Calculated properties

| formula | symmetry | system | functional | remark | result |
|---|---|---|---|---|---|
| Y$_{4}$Te$_{3}$Se$_{4}$ | No. 12 | hole-type charge carriers | r2SCAN + spin-orbit coupling | - | Seebeck coefficient S at T = 300 K and doping concentration 1e+18 cm⁻³ 588 μV/K; Seebeck coefficient S at T = 300 K and doping concentration 1e+19 cm⁻³ 392 μV/K; Seebeck coefficient S at T = 300 K and doping concentration 1e+20 cm⁻³ 211 μV/K; Seebeck coefficient S at T = 300 K and doping concentration 1e+21 cm⁻³ 79 μV/K |
| Ag$_{2}$SiS$_{3}$ | No. 14 | n-type carriers | HSE06 + spin-orbit coupling | - | Seebeck coefficient S at T = 300 K and doping concentration 1e+18 cm⁻³ -326 μV/K; Seebeck coefficient S at T = 300 K and doping concentration 1e+19 cm⁻³ -146 μV/K; Seebeck coefficient S at T = 300 K and doping concentration 1e+20 cm⁻³ -40 μV/K |
| Ba3TiO5 | I4/mcm | holes | HSE06 + spin-orbit coupling | - | Seebeck coefficient S at T = 300 K and doping concentration 1e+18 cm⁻³ 725 μV/K; Seebeck coefficient S at T = 300 K and doping concentration 1e+19 cm⁻³ 527 μV/K; Seebeck coefficient S at T = 300 K and doping concentration 1e+20 cm⁻³ 332 μV/K; Seebeck coefficient S at T = 300 K and doping concentration 1e+21 cm⁻³ 150 μV/K |
| CH$_{3}$CsN$_{2}$O | No. 19 | hole-type charge carriers | r2SCAN + spin-orbit coupling | The holes are so heavy that they may hop rather than move in bands, which the calculation assumes | Seebeck coefficient S at T = 300 K and doping concentration 1e+18 cm⁻³ 700 μV/K; Seebeck coefficient S at T = 300 K and doping concentration 1e+19 cm⁻³ 502 μV/K; Seebeck coefficient S at T = 300 K and doping concentration 1e+20 cm⁻³ 307 μV/K; Seebeck coefficient S at T = 300 K and doping concentration 1e+21 cm⁻³ 135 μV/K |
| BaSrTiO$_{4}$ | No. 107 | n-type carriers | r2SCAN + spin-orbit coupling | - | Seebeck coefficient S at T = 300 K and doping concentration 1e+18 cm⁻³ -545 μV/K; Seebeck coefficient S at T = 300 K and doping concentration 1e+19 cm⁻³ -347 μV/K; Seebeck coefficient S at T = 300 K and doping concentration 1e+20 cm⁻³ -151 μV/K; Seebeck coefficient S at T = 300 K and doping concentration 1e+21 cm⁻³ -21 μV/K |
| K2(OH)Br | P21/m | electrons | HSE06 + spin-orbit coupling | - | Seebeck coefficient S at T = 300 K and doping concentration 1e+18 cm⁻³ -383 μV/K; Seebeck coefficient S at T = 300 K and doping concentration 1e+19 cm⁻³ -194 μV/K; Seebeck coefficient S at T = 300 K and doping concentration 1e+20 cm⁻³ -59 μV/K |
| BaCu2SiTe4 | I222 | holes | r2SCAN + spin-orbit coupling | The undoped crystal's own electrons and holes change the coefficient by 10 μV/K or more up to 10¹⁹ per cm³ at 300 K, up to 10¹⁹ at 600 K and up to 10²⁰ at 900 K, and the second set's often at heavier doping and lower temperature too. Those values, of which some even have their sign reversed, hang on the gap, and on giving electrons and holes the same relaxation time. r2SCAN usually makes a gap too narrow. HSE06 gives these bands a gap of 0.59 eV | Seebeck coefficient S at T = 300 K and doping concentration 1e+18 cm⁻³ 71 μV/K; Seebeck coefficient S at T = 300 K and doping concentration 1e+19 cm⁻³ 200 μV/K; Seebeck coefficient S at T = 300 K and doping concentration 1e+20 cm⁻³ 71 μV/K |
| BeAs$_{2}$ | No. 15 | n-type carriers | r2SCAN + spin-orbit coupling | The undoped crystal's own electrons and holes change the coefficient by 10 μV/K or more up to 10¹⁸ per cm³ at 600 K and up to 10¹⁹ at 900 K, and the second set's often at heavier doping and lower temperature too. Those values hang on the gap, and on giving electrons and holes the same relaxation time. r2SCAN usually makes a gap too narrow. HSE06 gives these bands a gap of 0.92 eV | Seebeck coefficient S at T = 300 K and doping concentration 1e+18 cm⁻³ -525 μV/K; Seebeck coefficient S at T = 300 K and doping concentration 1e+19 cm⁻³ -328 μV/K; Seebeck coefficient S at T = 300 K and doping concentration 1e+20 cm⁻³ -145 μV/K; Seebeck coefficient S at T = 300 K and doping concentration 1e+21 cm⁻³ -47 μV/K |
| BaMg4Si3 | P4/mmm | electrons | r2SCAN + spin-orbit coupling | The undoped crystal's own electrons and holes change the coefficient by 10 μV/K or more up to 10²⁰ per cm³ at 300 K, up to 10²⁰ at 600 K and up to 10²⁰ at 900 K, and the second set's often at heavier doping and lower temperature too. Those values, of which some even have their sign reversed, hang on the overlap, and on giving electrons and holes the same relaxation time. r2SCAN can close a real gap. HSE06 gives these bands no gap | Seebeck coefficient S at T = 300 K and doping concentration 1e+18 cm⁻³ 24 μV/K; Seebeck coefficient S at T = 300 K and doping concentration 1e+19 cm⁻³ 24 μV/K; Seebeck coefficient S at T = 300 K and doping concentration 1e+20 cm⁻³ 17 μV/K; Seebeck coefficient S at T = 300 K and doping concentration 1e+21 cm⁻³ -20 μV/K |
| Bi2O(SO4)2 | P-1 | holes | r2SCAN + spin-orbit coupling | The holes are so heavy that they may hop rather than move in bands, which the calculation assumes | Seebeck coefficient S at T = 300 K and doping concentration 1e+18 cm⁻³ 703 μV/K; Seebeck coefficient S at T = 300 K and doping concentration 1e+19 cm⁻³ 505 μV/K; Seebeck coefficient S at T = 300 K and doping concentration 1e+20 cm⁻³ 307 μV/K; Seebeck coefficient S at T = 300 K and doping concentration 1e+21 cm⁻³ 120 μV/K |
| Mg$_{6}$SiO$_{8}$ | No. 225 | hole-type charge carriers | HSE06 + spin-orbit coupling | - | Seebeck coefficient S at T = 300 K and doping concentration 1e+18 cm⁻³ 802 μV/K; Seebeck coefficient S at T = 300 K and doping concentration 1e+19 cm⁻³ 603 μV/K; Seebeck coefficient S at T = 300 K and doping concentration 1e+20 cm⁻³ 405 μV/K; Seebeck coefficient S at T = 300 K and doping concentration 1e+21 cm⁻³ 210 μV/K |
| BiS2 | C2/m | holes | HSE06 + spin-orbit coupling | - | Seebeck coefficient S at T = 300 K and doping concentration 1e+18 cm⁻³ 668 μV/K; Seebeck coefficient S at T = 300 K and doping concentration 1e+19 cm⁻³ 470 μV/K; Seebeck coefficient S at T = 300 K and doping concentration 1e+20 cm⁻³ 275 μV/K; Seebeck coefficient S at T = 300 K and doping concentration 1e+21 cm⁻³ 104 μV/K |
| Ba$_{2}$La$_{2}$ZnW$_{2}$O$_{12}$ | No. 148 | hole-type charge carriers | HSE06 + spin-orbit coupling | - | Seebeck coefficient S at T = 300 K and doping concentration 1e+18 cm⁻³ 724 μV/K; Seebeck coefficient S at T = 300 K and doping concentration 1e+19 cm⁻³ 525 μV/K; Seebeck coefficient S at T = 300 K and doping concentration 1e+20 cm⁻³ 328 μV/K; Seebeck coefficient S at T = 300 K and doping concentration 1e+21 cm⁻³ 138 μV/K |
| Li$_{2}$CuAs | No. 194 | n-type carriers | r2SCAN + spin-orbit coupling | The undoped crystal's own electrons and holes change the coefficient by 10 μV/K or more up to 10²⁰ per cm³ at 300 K, up to 10²⁰ at 600 K and up to 10²¹ at 900 K, and the second set's often at heavier doping and lower temperature too. Those values, of which some even have their sign reversed, hang on the overlap, and on giving electrons and holes the same relaxation time. r2SCAN can close a real gap. HSE06 gives these bands no gap | Seebeck coefficient S at T = 300 K and doping concentration 1e+18 cm⁻³ 23 μV/K; Seebeck coefficient S at T = 300 K and doping concentration 1e+19 cm⁻³ 23 μV/K; Seebeck coefficient S at T = 300 K and doping concentration 1e+20 cm⁻³ 24 μV/K; Seebeck coefficient S at T = 300 K and doping concentration 1e+21 cm⁻³ -12 μV/K |
| Ca$_{3}$TeSe$_{2}$ | No. 164 | hole-type charge carriers | HSE06 + spin-orbit coupling | - | Seebeck coefficient S at T = 300 K and doping concentration 1e+18 cm⁻³ 414 μV/K; Seebeck coefficient S at T = 300 K and doping concentration 1e+19 cm⁻³ 225 μV/K; Seebeck coefficient S at T = 300 K and doping concentration 1e+20 cm⁻³ 82 μV/K; Seebeck coefficient S at T = 300 K and doping concentration 1e+21 cm⁻³ 25 μV/K |
| alpha-BaSn(PO$_{4}$)$_{2}$ | - | n-type carriers | HSE06 + spin-orbit coupling | - | Seebeck coefficient S at T = 300 K and doping concentration 1e+18 cm⁻³ -434 μV/K; Seebeck coefficient S at T = 300 K and doping concentration 1e+19 cm⁻³ -242 μV/K; Seebeck coefficient S at T = 300 K and doping concentration 1e+20 cm⁻³ -87 μV/K; Seebeck coefficient S at T = 300 K and doping concentration 1e+21 cm⁻³ -25 μV/K |
| Ca$_{2}$ZrTiGe$_{2}$O$_{10}$ | No. 2 | n-type carriers | HSE06 + spin-orbit coupling | - | Seebeck coefficient S at T = 300 K and doping concentration 1e+18 cm⁻³ -610 μV/K; Seebeck coefficient S at T = 300 K and doping concentration 1e+19 cm⁻³ -413 μV/K; Seebeck coefficient S at T = 300 K and doping concentration 1e+20 cm⁻³ -231 μV/K; Seebeck coefficient S at T = 300 K and doping concentration 1e+21 cm⁻³ -94 μV/K |
| TiPtSi | F-43m | holes | HSE06 + spin-orbit coupling | - | Seebeck coefficient S at T = 300 K and doping concentration 1e+18 cm⁻³ 619 μV/K; Seebeck coefficient S at T = 300 K and doping concentration 1e+19 cm⁻³ 421 μV/K; Seebeck coefficient S at T = 300 K and doping concentration 1e+20 cm⁻³ 230 μV/K; Seebeck coefficient S at T = 300 K and doping concentration 1e+21 cm⁻³ 80 μV/K |
| NaSr$_{2}$IO$_{6}$ | No. 14 | hole-type charge carriers | r2SCAN + spin-orbit coupling | The holes are so heavy that they may hop rather than move in bands, which the calculation assumes | Seebeck coefficient S at T = 300 K and doping concentration 1e+18 cm⁻³ 786 μV/K; Seebeck coefficient S at T = 300 K and doping concentration 1e+19 cm⁻³ 588 μV/K; Seebeck coefficient S at T = 300 K and doping concentration 1e+20 cm⁻³ 390 μV/K; Seebeck coefficient S at T = 300 K and doping concentration 1e+21 cm⁻³ 196 μV/K |
| Sr2SnSeS3 | Ama2 | holes | r2SCAN + spin-orbit coupling | - | Seebeck coefficient S at T = 300 K and doping concentration 1e+18 cm⁻³ 586 μV/K; Seebeck coefficient S at T = 300 K and doping concentration 1e+19 cm⁻³ 389 μV/K; Seebeck coefficient S at T = 300 K and doping concentration 1e+20 cm⁻³ 200 μV/K; Seebeck coefficient S at T = 300 K and doping concentration 1e+21 cm⁻³ 59 μV/K |
| K$_{2}$HgO$_{2}$ | No. 139 | n-type carriers | HSE06 + spin-orbit coupling | - | Seebeck coefficient S at T = 300 K and doping concentration 1e+18 cm⁻³ -633 μV/K; Seebeck coefficient S at T = 300 K and doping concentration 1e+19 cm⁻³ -435 μV/K; Seebeck coefficient S at T = 300 K and doping concentration 1e+20 cm⁻³ -238 μV/K; Seebeck coefficient S at T = 300 K and doping concentration 1e+21 cm⁻³ -59 μV/K |
| Ba$_{8}$ZrTi$_{7}$O$_{24}$ | No. 107 | n-type carriers | HSE06 + spin-orbit coupling | - | Seebeck coefficient S at T = 300 K and doping concentration 1e+18 cm⁻³ -522 μV/K; Seebeck coefficient S at T = 300 K and doping concentration 1e+19 cm⁻³ -324 μV/K; Seebeck coefficient S at T = 300 K and doping concentration 1e+20 cm⁻³ -131 μV/K; Seebeck coefficient S at T = 300 K and doping concentration 1e+21 cm⁻³ -25 μV/K |
| WTeO$_{6}$ | No. 148 | hole-type charge carriers | r2SCAN + spin-orbit coupling | - | Seebeck coefficient S at T = 300 K and doping concentration 1e+18 cm⁻³ 738 μV/K; Seebeck coefficient S at T = 300 K and doping concentration 1e+19 cm⁻³ 539 μV/K; Seebeck coefficient S at T = 300 K and doping concentration 1e+20 cm⁻³ 341 μV/K; Seebeck coefficient S at T = 300 K and doping concentration 1e+21 cm⁻³ 149 μV/K |
| rock-salt CsBr | Fm-3m | holes | r2SCAN + spin-orbit coupling | - | Seebeck coefficient S at T = 300 K and doping concentration 1e+18 cm⁻³ 760 μV/K; Seebeck coefficient S at T = 300 K and doping concentration 1e+19 cm⁻³ 562 μV/K; Seebeck coefficient S at T = 300 K and doping concentration 1e+20 cm⁻³ 364 μV/K; Seebeck coefficient S at T = 300 K and doping concentration 1e+21 cm⁻³ 170 μV/K |